{"formula": "Fe2PtNi9", "sg": "P4/mmm", "case": "+2% biaxial strain in the (001) plane", "xc": "EAM (force field)", "V/N [Å3/atom]": 11}
{"formula": "HfZr3N4", "sg": "P-3m1", "case": "at 8 GPa", "xc": "DFT-PBEsol", "V/N [Å3/atom]": 11}